First-principles data

LAK predicts that Pt$_{3}$Cu (Pmmm) (at 7.5 GPa) has a D(E) averaged from about 0.2 eV below to about 0.2 eV above E$_{F}$ of 1.235 states/eV per atom.